{"formula": "an isolated pair of neutral O and Ag atoms", "case": "lowest electronic state found", "xc": "scalar-relativistic r2SCAN", "highest occupied orbital energy (1.8 Å apart) [eV]": -5.73}
{"formula": "isolated neutral Ge–Kr atom pair", "case": "lowest of the calculated electronic states", "xc": "scalar-relativistic r2SCAN", "highest occupied orbital energy (0.25 Å apart) [eV]": -3.80, "highest occupied orbital energy (0.3 Å apart) [eV]": -3.27, "highest occupied orbital energy (0.35 Å apart) [eV]": -4.18, "highest occupied orbital energy (0.4 Å apart) [eV]": -6.11, "highest occupied orbital energy (0.45 Å apart) [eV]": -3.73, "highest occupied orbital energy (0.5 Å apart) [eV]": -2.88}
{"formula": "isolated neutral As–Hf atom pair", "case": "lowest of the calculated electronic states", "xc": "scalar-relativistic r2SCAN", "highest occupied orbital energy (1.4 Å apart) [eV]": -4.17, "highest occupied orbital energy (1.5 Å apart) [eV]": -4.44, "highest occupied orbital energy (1.6 Å apart) [eV]": -4.58, "highest occupied orbital energy (1.8 Å apart) [eV]": -4.81, "highest occupied orbital energy (2 Å apart) [eV]": -4.84, "highest occupied orbital energy (2.2 Å apart) [eV]": -4.90}
{"formula": "isolated neutral Cu–Se atom pair", "case": "lowest of the calculated electronic states", "xc": "scalar-relativistic r2SCAN", "highest occupied orbital energy (1.2 Å apart) [eV]": -6.03, "highest occupied orbital energy (1.3 Å apart) [eV]": -5.79, "highest occupied orbital energy (1.4 Å apart) [eV]": -5.62, "highest occupied orbital energy (1.5 Å apart) [eV]": -5.50, "highest occupied orbital energy (1.6 Å apart) [eV]": -5.42, "highest occupied orbital energy (1.8 Å apart) [eV]": -5.30}
{"formula": "isolated neutral Zn–Ga atom pair", "case": "lowest of the calculated electronic states", "xc": "scalar-relativistic r2SCAN", "highest occupied orbital energy (0.6 Å apart) [eV]": -5.45, "highest occupied orbital energy (0.7 Å apart) [eV]": -7.27, "highest occupied orbital energy (0.8 Å apart) [eV]": -7.00, "highest occupied orbital energy (0.9 Å apart) [eV]": -5.21, "highest occupied orbital energy (1 Å apart) [eV]": -5.76, "highest occupied orbital energy (1.1 Å apart) [eV]": -5.66}
{"formula": "isolated neutral Na–Ba atom pair", "case": "lowest of the calculated electronic states", "xc": "scalar-relativistic r2SCAN", "highest occupied orbital energy (0.2 Å apart) [eV]": -2.48, "highest occupied orbital energy (0.25 Å apart) [eV]": -2.21, "highest occupied orbital energy (0.3 Å apart) [eV]": -2.21, "highest occupied orbital energy (0.35 Å apart) [eV]": -2.20, "highest occupied orbital energy (0.4 Å apart) [eV]": -1.87, "highest occupied orbital energy (0.45 Å apart) [eV]": -2.91}
{"formula": "isolated neutral He–Ca atom pair", "case": "lowest of the calculated electronic states", "xc": "scalar-relativistic r2SCAN", "highest occupied orbital energy (3.25 Å apart) [eV]": -3.72, "highest occupied orbital energy (3.5 Å apart) [eV]": -3.76, "highest occupied orbital energy (3.75 Å apart) [eV]": -3.78}
{"formula": "isolated neutral F–Co atom pair", "case": "lowest of the calculated electronic states", "xc": "scalar-relativistic r2SCAN", "highest occupied orbital energy (0.4 Å apart) [eV]": -5.90, "highest occupied orbital energy (0.45 Å apart) [eV]": -5.62, "highest occupied orbital energy (0.5 Å apart) [eV]": -5.43, "highest occupied orbital energy (0.6 Å apart) [eV]": -5.07, "highest occupied orbital energy (0.7 Å apart) [eV]": -4.74, "highest occupied orbital energy (0.8 Å apart) [eV]": -4.56}